At the optPBE-vdW level, orthorhombic B2NAs [Pmn2_1, orthorhombic] shows a calculated electronic band gap of 0.0 eV.